Simulation summary

At the r2SCAN+rVV10 level, the etch step CH3Cl(g) → CH3 (on 1 O) + Cl (on 3 Y) (CH3Cl breaking its C-Cl bond) on bixbyite-structured Y2O3 (111) surface without adsorbates (1.94 nm² cell) shows a scissile Cl–C bond length in the transition structure of 2.55 Å and a transition-state imaginary frequency ν‡ (lower limit) of 470 1/cm.